DFT results

regular Si-Si bond with added 2 F near the interface of SiO2 on relaxed Si0.25Ge0.75(001), 0.7 Å into the Si0.25Ge0.75 from interface 2 by HSE06 hybrid DFT (remark: one site in one model; shallow levels aren't counted) -> stable charge across the gap of Si0.25Ge0.75 0.00 e